DFT results

AuNiPdGe (space group P3m1), on the lattice of AuNiPdSn / DFT-PBEsol (remark: doubtful) / DOS within ~0.2 eV of E_F: 0.539 states/eV per atom / mean Fermi speed: 4.022 10⁵ m/s